MgNi$_{2}$Si [Pmmn] by GGA-PBE → net magnetization 0.00 Bohr magnetons per atom
Mn$_{3}$Ru$_{3}$GeAs$_{2}$ [P$\bar{6}$2m] by r²SCAN → net magnetization 1.47 Bohr magnetons per atom
NaGd$_{3}$N$_{2}$F$_{4}$ [C2/m] by GGA-PBE → net magnetization 0.00 Bohr magnetons per atom
Rb$_{2}$MnCl$_{6}$ [Fm$\bar{3}$m] by r²SCAN+U+rVV10 → net magnetization 0.00 Bohr magnetons per atom
Ba(BF4)2 [C2/m] by HSE → net magnetization 0.00 Bohr magnetons per atom
CaIF [P4/nmm] by rev-vdW-DF2 → net magnetization 0.00 Bohr magnetons per atom
Be3P2 [I41/acd] by HSEsol → net magnetization 0.00 Bohr magnetons per atom
VAsO$_{4}$ [Cmmm] by r²SCAN+U → net magnetization 0.00 Bohr magnetons per atom
delta-V2O5 [C2/c] by PBE+U → net magnetization 0.00 Bohr magnetons per atom
RbTcN2 [I-42d] by r²SCAN+rVV10 → net magnetization 0.00 Bohr magnetons per atom
Y4Ir [P4/nbm] by GGA-PBE → net magnetization 0.00 Bohr magnetons per atom
Cu$_{2}$BeSiS$_{4}$ [Pmn2$_{1}$] by GGA-PBE → net magnetization 0.00 Bohr magnetons per atom
K$_{6}$AsI$_{3}$ [R3] by GGA-PBE → net magnetization 0.00 Bohr magnetons per atom
Ag$_{3}$TaS$_{4}$ [I$\bar{4}$3m] by r²SCAN → net magnetization 0.00 Bohr magnetons per atom
ScGa$_{2}$ [P6/mmm] by GGA-PBE → net magnetization 0.00 Bohr magnetons per atom
YNiPt [P6$_{3}$/mmc] by r²SCAN → net magnetization 0.00 Bohr magnetons per atom
La$_{13}$Rh$_{4}$Sb$_{9}$Te$_{4}$ [R3] by r²SCAN → net magnetization 0.00 Bohr magnetons per atom
Hf2Os3P [P63/mmc] by r²SCAN → net magnetization 0.00 Bohr magnetons per atom
ZnInGaS$_{4}$ [P6$_{3}$mc] by r²SCAN+rVV10 → net magnetization 0.00 Bohr magnetons per atom
Th$_{2}$IrS [R$\bar{3}$m] by r²SCAN → net magnetization 0.00 Bohr magnetons per atom
Cs$_{2}$NaAl$_{3}$F$_{12}$ [P4$_{3}$32] by r²SCAN0 → net magnetization 0.00 Bohr magnetons per atom
Rb$_{2}$MnI$_{6}$ [P$\bar{3}$m1] by GGA-PBE → net magnetization 0.00 Bohr magnetons per atom
CsAc2CuSe4 [I-42d] by r²SCAN+rVV10 → net magnetization 0.00 Bohr magnetons per atom
Cu$_{3}$FeF$_{6}$ [P$\bar{3}$1m] by r²SCAN+U → net magnetization 0.00 Bohr magnetons per atom
CuSCN [P6$_{3}$mc] by GGA-PBE → net magnetization 0.00 Bohr magnetons per atom
RuZn$_{3}$ [Pm$\bar{3}$m] by r²SCAN → net magnetization 0.00 Bohr magnetons per atom
YCuAl$_{3}$ [I4mm] by r²SCAN → net magnetization 0.00 Bohr magnetons per atom
Li$_{2}$Ni$_{3}$RuO$_{8}$ [R$\bar{3}$] by r²SCAN+U → net magnetization 0.29 Bohr magnetons per atom
Bi$_{2}$C$_{40}$(CO$_{3}$)$_{3}$ [P321] by r²SCAN+rVV10 → net magnetization 0.00 Bohr magnetons per atom
NaZnZr$_{2}$F$_{11}$ [C2/m] by GGA-PBE → net magnetization 0.00 Bohr magnetons per atom
RbRuOF$_{4}$ [P2$_{1}$/m] by r²SCAN+rVV10 → net magnetization 0.00 Bohr magnetons per atom
Ti$_{2}$AlN MAX phase by r²SCAN+rVV10 → net magnetization 0.00 Bohr magnetons per atom